Calculated properties

Crystal, Case, Theory, Remark, Result
anatase TiO₂(001) hydroxylated to 4.7 terminal OH groups/nm², "O atom (bonded to P, and to Ti of the surface) of intact adsorbed BuPO3H2, 0.78 nm⁻² coverage", PBEsol ΔSCF on r2SCAN+rVV10 geometries, "its lab check passed, but had no case like this; the real surface's full reconstruction is left out", "O 1s core-level binding energy (CLBE, from the surface's pre-adsorption vacuum level, aligned to one measured peak) 537.00 eV; O 1s binding energy shift relative to the substrate peak 1.31 eV"
"hydroxylated hexagonal La2O3(0001), with 10.0 OH per nm²", "surface O atom (bonded to 2 H and 2 La; donating an H bond to F, donating an H bond to O; 0.2 Å above the adsorbate-free surface's top heavy atom) beside the adsorbed product of the step O-H* + WF6 → O-WF5* + HF, coverage 0.83 per nm²", PBEsol ΔSCF on r2SCAN+rVV10 geometries, "its lab check passed, but had no case like this; one of several forms of this termination; the surface is metastable, as it has a lower form; the product may have lower forms; a little less sure, as it converged slowly", "O 1s core-level binding energy (CLBE, from the surface's pre-adsorption vacuum level, aligned to one measured peak) 536.07 eV"
clean (100) surface of MgO, "surface O atom (bonded to 3 Mg, and to Al of the adsorbate; 0.3 Å above the adsorbate-free surface's top heavy atom) beside the adsorbed product of the step AlMe3 → AlMe2* + Me*, 0.71 nm⁻² coverage", r2SCAN ΔSCF on r2SCAN+rVV10 geometries, "its lab check passed, but had no case like this; the product may have lower forms", "O 1s core-level binding energy (CLBE, from the surface's pre-adsorption vacuum level, aligned to one measured peak) 534.29 eV; O 1s binding energy shift relative to the substrate peak 0.42 eV; initial-state contribution to the substrate-referenced oxygen 1s binding-energy shift 0.68 eV; final-state relaxation term in BE(O 1s) − BE(substrate O 1s) -0.26 eV"
clean (110) surface of In₀.₅Ga₀.₅As, "O atom (bonded to C, and to Ga of the surface) of intact adsorbed acetic acid, 0.69 nm⁻² coverage", PBEsol ΔSCF on r2SCAN+rVV10 geometries, "its lab check passed, but had no case like this; the alloy is an ordered stand-in; less sure, as electrons probably drifted into a level that the hole pulls down", "O 1s core-level binding energy (CLBE, from the surface's pre-adsorption vacuum level, aligned to one measured peak) 537.67 eV"
"bare (010) surface of NiSi (space group Pnma, b < a and b < c)", "O atom (bonded to C and Si, and to Ni of the surface) of intact adsorbed Si(OEt)4, 0.44 nm⁻² coverage", r2SCAN ΔSCF on r2SCAN+rVV10 geometries, "its lab check passed, but had no case like this; the thin slab distorts; the surface is metastable, as it has a lower form", BE(O 1s) relative to the Fermi edge with single-line experimental calibration 533.40 eV
(101) face of alpha-cristobalite SiO₂ carrying 4.9 hydroxyls per square nanometre as single silanols, "O atom (in GeH3O3; bonded to 2 O) of the adsorbed product of the step O-GeH3* + O3 → O-GeH2(OOOH)* (earlier: Ge2H6 binds at O-H and loses GeH3 as GeH4; GeH3 = germyl), 0.61 nm⁻² coverage", r2SCAN ΔSCF on r2SCAN+rVV10 geometries, "its lab check passed, but had no case like this; the product may have lower forms; less sure, as electrons probably drifted into a level that the hole pulls down", "O 1s core-level binding energy (CLBE, from the surface's pre-adsorption vacuum level, aligned to one measured peak) 540.99 eV; O 1s binding energy shift relative to the substrate peak 3.02 eV; final-state relaxation term in BE(O 1s) − BE(substrate O 1s) -0.07 eV"
amorphous InGaZnO4 with 6.9 OH per nm², "surface O atom (bonded to Ga, Zn and In, and to Zr of the adsorbate; 1.9 Å below the adsorbate-free surface's top heavy atom) beside the adsorbed product of the step O-H* + O-ZrCl3* → (O)2ZrCl2* + HCl (earlier: ZrCl4 binds at O-H and loses Cl as HCl), coverage 0.86 per nm²", HSE06 ΔSCF on r2SCAN+rVV10 geometries, "its lab check passed, but had no case like this; one small patch, and a learned potential made the glass; the surface is metastable, as it has a lower form; the product may have lower forms", "O 1s core-level binding energy (CLBE, from the surface's pre-adsorption vacuum level, aligned to one measured peak) 534.99 eV; O 1s binding energy shift relative to the substrate peak 0.45 eV"
β-phase Ga₂O₃ (010) facet with a hydroxyl layer of 5.8 terminally bound and 5.8 bridge-bonded OH per nm², "surface O atom (bonded to 2 Ga, and to Ti of the adsorbate; 1.8 Å below the adsorbate-free surface's top heavy atom) beside the adsorbed product of the step O-H* + Ti(OiPr)4 → O-Ti(OiPr)3* + iPrOH, 0.73 nm⁻² coverage", PBEsol ΔSCF on r2SCAN+rVV10 geometries, "its lab check passed, but had no case like this; the product may have lower forms", "O 1s core-level binding energy (CLBE, from the surface's pre-adsorption vacuum level, aligned to one measured peak) 535.68 eV; O 1s binding energy shift relative to the substrate peak -0.10 eV"
amorphous Ta₂O₅ with 4.7 OH groups/nm², "surface O atom (bonded to 2 Ta, and to Ti of the adsorbate; 1.8 Å below the adsorbate-free surface's top heavy atom) beside the adsorbed product of the step O-Ti(OiPr)3* + H2O → O-Ti(OH)(OiPr)2* + iPrOH (earlier: Ti(OiPr)4 binds at O-H and loses OiPr as iPrOH), 0.79 nm⁻² coverage", HSE06 ΔSCF on r2SCAN+rVV10 geometries, "its lab check passed, but had no case like this; one small patch, and a learned potential made the glass; the surface is metastable, as it has a lower form; the product may have lower forms", "O 1s core-level binding energy (CLBE, from the surface's pre-adsorption vacuum level, aligned to one measured peak) 534.94 eV; O 1s binding energy shift relative to the substrate peak -0.38 eV"
"Ir(111), with a quarter layer of O in fcc hollows (2×2)", "surface O atom (bonded to Ir, and to Mo of the adsorbate; 0.9 Å above the adsorbate-free surface's top heavy atom) beside reacted MoOCl4 (split into Cl3MoO (on Ir and O) and Cl (on Ir)), coverage 0.98 per nm²", PBEsol ΔSCF on r2SCAN+rVV10 geometries, "its lab check passed, but had no case like this; other products may be lower", BE(O 1s) relative to the Fermi edge with single-line experimental calibration 530.53 eV
wurtzite ZnO(101̄0) hydroxylated to 3.0 terminal and 3.0 bridging OH plus 3.0 adsorbed H₂O per nm², "surface O atom (bonded to H and Zn, and to Hf of the adsorbate; donating an H bond to O; 0.1 Å below the adsorbate-free surface's top heavy atom) beside the adsorbed product of the step O-H* + Hf(NMe2)4 → O-Hf(NMe2)3* + HNMe2, 0.75 nm⁻² coverage", PBEsol ΔSCF on r2SCAN+rVV10 geometries, "its lab check passed, but had no case like this; the product may have lower forms", "O 1s core-level binding energy (CLBE, from the surface's pre-adsorption vacuum level, aligned to one measured peak) 535.53 eV; O 1s binding energy shift relative to the substrate peak 0.48 eV"
hydroxylated m-HfO₂(1̄11) slab with 2.3 singly coordinated and 2.3 bridge-bonded OH groups per nm² of surface, "O atom (in GaHO; bonded to H and Ga, and to Hf of the surface) of the adsorbed product of the step O-H* + O-Ga(OH)2* → (O)2Ga(OH)* + H2O (earlier: GaMe3 binds at O-H and loses Me as CH4, then H2O replaces the grafted group's Me with OH, releasing CH4 (twice)), 0.76 nm⁻² coverage", PBEsol ΔSCF on r2SCAN+rVV10 geometries, "its lab check passed, but had no case like this; the product may have lower forms", "O 1s core-level binding energy (CLBE, from the surface's pre-adsorption vacuum level, aligned to one measured peak) 537.35 eV; O 1s binding energy shift relative to the substrate peak 2.00 eV"